Computed values

Task: estimate the PBE result for trigonal YScInN3 [P3m1].
Answer: calculated smallest direct gap 2.052 eV

Task: estimate the r2SCAN result for orthorhombic LiB2C4 [Amm2].
Answer: density of states within about 0.4 eV of the Fermi energy 0.194 states/eV per atom

Q: What does optB88-vdW give for a neutral Sn vacancy (next to 6 I) in trigonal Sn2BrI3 [P3m1] (24-atom cell, from the pure elements) (remark: doubtful: it includes the strain energy of another functional's geometry)?
A: The defect formation energy is 2.32 eV.

Task: estimate the HSE06 result for trigonal ScInAlN3 [P3m1].
Answer: calculated maximum bandgap in the neighbourhood of the Fermi energy 2.865 eV and calculated ε(lowest unoccupied) − ε(highest occupied) 2.865 eV